{"compound": "reaction HfHCp(NH)Cl* → HfHCpCl* + NH* on Hf/N-terminated HfN(100)", "method": "harmonic transition-state theory on optB88-vdW//rev-vdW-DF2", "remark": "the same calculation in rev-vdW-DF2 missed its lab check on barriers", "log10 of the rate constant of the forward reaction in s⁻¹ at 200 °C": -4.9, "log10 of the rate constant of the forward reaction in s⁻¹ at 300 °C": -1.8, "log10 of the rate constant of the forward reaction in s⁻¹ at 400 °C": 0.4, "log10 of the reverse rate coefficient in s⁻¹ per surface site at 300 °C, for unit coverages of the reacting species": 9.8}
{"compound": "zinc-blende InSb", "system": "Er dopant on an In site, with the pure elements as reservoirs", "method": "HSE", "remark": "an unsure finite-size correction; the guest's 4f shell is frozen; not checked against measurements", "energy of defect formation with the Fermi level at the gap centre [eV]": -0.58, "ground-state defect charge for E_F − E_V = E_g/2 [e]": 0.00, "charge-state 0 formation energy (E_F at the VB maximum) [eV]": -0.58}
{"compound": "HfO2", "space_group": "No. 29", "system": "N_O–Y_Hf complex, charge +1, at a 3-fold site of O, C1 symmetry, local vibrational mode: the only one, mainly a stretch of O-N", "method": "r²SCAN", "remark": "its lab check passed, but had no case like this", "ω_harm [cm⁻¹]": 1045, "localised-mode wavenumber in the harmonic approximation for ¹⁵N rather than ¹⁴N on the defect's N site [cm⁻¹]": 1025, "harmonic LVM frequency with one ¹⁶O located 1.38 Å from the defect N replaced by ¹⁸O [cm⁻¹]": 1020}
{"compound": "a-Al2SiO5", "system": "reaction Al-O + HBr → Al-Br + H-O of one molecule with one Al-O bond, at one 2.09 Å bond picked for a low transition state, with the attacked Al bonded to 5 O, and the leaving O to 1 Si and 2 Al at angles of 92° and 132° to the bond", "method": "r²SCAN+rVV10", "remark": "barely checked against measurements; a learned potential made the glass; probably about 0.2 eV too low, to judge by coupled cluster on molecules; the search is unsure in glasses with a metal", "E_TS (vs. free gas + empty glass) [eV]": 0.12, "energy barrier relative to the most stable pre-reaction complex at the bond [eV]": 0.74}
{"compound": "adsorbate-free bixbyite In2O3(111)", "system": "etch step *InCl2 + HCl(g) → *InCl2-Cl + H (on 1 O) (HCl splitting its H-Cl bond; once the site has reacted with 2 HCl), 1.78 nm² cell", "method": "HSE06-D3(BJ)//r²SCAN+rVV10", "remark": "not checked against measurements; the reference surface relaxed to a lower form", "activation energy from the adsorbed state [eV]": 0.18, "ΔE_TS vs. isolated reactants [eV]": -0.42}
{"compound": "SiO2 (α-cristobalite) (101) with 2.4 (CH3)3SiO– and 2.4 OH per nm²", "system": "recoil ejection of OH from the surface, kick along the outward normal to the group OH as a whole, which has 1 O-Si bond to the surface and whose O lies 4.38 Å below the highest atom, 1.63 nm² cell at 0 K, one trajectory after a recoil of 7.402 eV", "method": "r²SCAN molecular dynamics", "largest displacement of any substrate atom when the OH fragment breaks free of the surface [angstrom]": 0.41}
{"compound": "bare InAs(110) surface", "system": "neutral Mg atom on In's site, 1.57 nm² cell", "method": "r²SCAN+rVV10", "Mg Bader charge, top atomic layer [e]": 1.55, "Bader atomic charge of Mg in layer 2 [e]": 1.58, "third-layer Mg Bader charge [e]": 1.59, "Bader atomic charge of Mg in the fourth atomic layer from the surface [e]": 1.59, "Mg Bader charge, sixth atomic layer [e]": 1.59}
{"compound": "HfO2/SiO2/strained-Si0.75Ge0.25(001) stack (Si in-plane lattice parameter)", "system": "O atom (bonded to 1 H at 0.98 Å, 1 Si at 1.70 Å and 1 Hf at 2.19 Å; bonded to the added H; 2.3 Å into the amorphous SiO2 from the SiO2/HfO2 interface nearest the channel's lower face) at interstitial H (charge +1; 2.8 Å into the amorphous SiO2 from the SiO2/HfO2 interface nearest the channel's lower face) in a stack", "method": "HSE06 ΔSCF", "remark": "atoms' shifts narrowly missed their lab check; one small model of the interface; the alloy is an ordered stand-in", "O 1s BE shift vs. the mean BE inside defect-free a-SiO2 on the channel's top surface [eV]": 1.66}